DFT results

formula & symmetry & case & functional & remark & result \\
\hline
amorphous multicomponent oxide with In, Ga and Zn cations in a mole ratio of 1:1:4 & - & Zn atom (bonded to 4 O; 2.49 Å from the defect) at an O vacancy holding two H (charge +2; as one H on metal and a hydroxyl; the missing O was bonded to 2 In and 2 Zn; nearest metals In at 1.9 Å, Zn at 2.1 Å, Zn at 2.2 Å, Ga at 3.1 Å and In at 3.2 Å) & HSE06 on r2SCAN geometries & such values missed their lab check; a learned potential made the glass & nuclear quadrupole coupling constant C_Q of ⁶⁷Zn 19.4 MHz \\
NbAl3 & I4/mmm & D022 structure, in shear on (001) along [010], other stresses relaxed & r²SCAN & - & small-strain shear modulus 116 GPa \\
alpha-quartz SiO$_2$ & - & Si-site Hf adjacent to Si-site Ge (HfSi–GeSi), charge -1, spin 1/2, about C1 symmetry, nucleus: Si with 4 O at 1.59 to 1.63 Å, 3.08 Å from the atom with the most spin & DD-PBE0 on HSE06 geometries & a lower, rearranged state exists; the isotropic part lacks core polarization & isotropic HFCC of ²⁹Si -8.39 MHz; ²⁹Si anisotropic hyperfine parameter b (with A∥ = a + 2b) -0.75 MHz \\
Re_Ta substitutional defect in amorphous Cu$_{50}$Ta$_{50}$ & - & averaged over the different sites & r²SCAN & a learned potential made the glass & Bader charge of Re -0.99 e; Re Bader volume 19.9 Å3; μ(Re) 0 μB; minimum interatomic distance to Re 2.52 angstrom \\
reaction Sc(N(CH3)2)3* → Sc(CH3NCH2)(N(CH3)2)2* + H* on Al/Sc-terminated Al3Sc(111) precovered with 3.4 CH3CH(CH2)CH3 per nm² & - & 2.03 nm² of surface per periodic cell & harmonic transition-state theory on RPBE//rev-vdW-DF2 & may be too fast, as any rise to the separated fragments isn't counted & log₁₀ of the reaction probability per gas-surface collision at 300 °C, without blocking by the layer -49.2 \\
wurtzite AlN & P63mc & Be on Al's site next to Zn on Al's site, charge +1, spin 3/2, about Cs symmetry, nucleus: Al with 4 N at 1.87 to 1.92 Å, 3.79 Å from the atom with the most spin, mean of 2 alike & r2SCAN on HSE06 geometries & a lower, rearranged state exists; a state with opposed spins is lower; the ground state is unsure & ²⁷Al quadrupolar coupling constant 3.74 MHz; spin-up minus spin-down electron count in the atom's Voronoi cell -0.003 electrons \\
zinc-blende GaAs & F-43m & Pt on Ga's site, charge +1, spin 1, about Cs symmetry, nucleus: As with 1 Pt at 2.43 Å and 3 Ga at 2.46 to 2.50 Å, 2.43 Å from the atom with the most spin, mean of 2 alike & PBEsol on HSE06 geometries & the ground state is unsure; sensitive to the k-mesh & ⁷⁵As nuclear quadrupole coupling constant 31.2 MHz; spin-up minus spin-down electron count in the atom's Voronoi cell 0.158 electrons \\
Zr(CH3O)(MeCp)2(CH3) adsorbed on Al-terminated D023-ZrAl3(110) & - & - & detailed balance with unit sticking on r2SCAN+rVV10//rev-vdW-DF2 & the same calculation in rev-vdW-DF2 missed its lab check on binding energies & log10 of the thermal desorption rate constant k$_{des}$ in s⁻¹ at 200 °C 5.7; log10 of the thermal desorption rate constant k$_{des}$ in s⁻¹ at 300 °C 8.2; log10 of the thermal desorption rate constant k$_{des}$ in s⁻¹ at 400 °C 9.9 \\
wurtzite GaN & P63mc & As on N's site next to Mg on Ga's site, in its lowest form at each charge & DD-r2SCAN & the pair may not be bound; not checked against measurements & Ω$_{rel}$ for q = -1 with E$_F$ at the valence-band maximum 19.0 Å3; relaxation volume at charge -1, Fermi level at the bottom of the conduction band 12.9 Å3; slope of defect formation energy vs. (001) biaxial tensile strain, charge state -1, Fermi level at VBM -391 meV/%; linear coefficient of E$_f$(ε) for uniaxial stress in the [100] direction, ε > 0 in tension, charge state -1, ε$_F$ at the VBM -132 meV/% \\
bulk BP (F-43m) in which Ge substitutes for 6.25% of the P (N_Ge = 2.7×10²¹ cm⁻³) & - & periodically doped with neutral impurities, r2SCAN cell parameters from before doping, excluding SOC & LAK on r2SCAN geometries & not checked against measurements & rigid-band Fermi energy measured downward from the valence band edge of the dopant-free host at matched hole density 0.556 eV; rigid-band density of states at the Fermi level of the undoped host at the same hole concentration 7.8e+21 per eV per cm³ \\
a-La$_2$Si$_2$O$_7$ & - & reaction La-O + CH3OH → La-OCH3 + H-O of one molecule with one La-O bond, minimum from a search over such bonds & PBE0-D3(BJ) on r2SCAN+rVV10 geometries & the same calculation in r2SCAN+rVV10 missed its lab check on reaction energies; a learned potential made the glass; the search is unsure in glasses with a metal; the attacked bond doesn't fully break & overall reaction energy from the free gas molecule and guest-free glass to the product (negative if downhill) -1.03 eV \\
clean In$_{0.5}$Ga$_{0.5}$As(110) slab & - & O atom (bonded to 2 O) of intact adsorbed O3, adsorbate coverage of 0.69 per nm² & PBEsol ΔSCF on r2SCAN+rVV10 geometries & its lab check passed, but had no case like this; the alloy is an ordered stand-in; at best metastable, as a reacted form is lower; less sure, as electrons probably drifted into a level that the hole pulls down & O 1s BE (vs. E$_{vac}$ of the adsorbate-free surface, one-point calibration to experiment) 538.12 eV \\